Computed values

PET-OMat-S (machine-learned potential) gives LaYGa2 in P4/mmm an enthalpy of formation of -0.59 eV per atom.